Calculated properties

Task: estimate the r2SCAN+U result for calcium cerium vanadium oxide (Ca<sub>3</sub>CeV<sub>4</sub>O<sub>12</sub>) [Pm, no. 6].
Answer: distance between the nearest vanadium and oxygen atoms 1.87 angstrom, distance between the nearest calcium and oxygen atoms 2.31 angstrom and distance between the nearest cerium and oxygen atoms 2.35 angstrom

Task: estimate the r2SCAN+rVV10 result for indium telluride (In<sub>5</sub>Te<sub>6</sub>) [C2/m, no. 12].
Answer: ε<sub>2</sub>^inter(0.5 eV) 30, ε<sub>2</sub>^inter(0.75 eV) 15, ε<sub>2</sub>^inter(1 eV) 10, ε<sub>2</sub>^inter(1.25 eV) 6.9, ε<sub>2</sub>^inter(1.5 eV) 7.0 and ε<sub>2</sub>^inter(2 eV) 8.8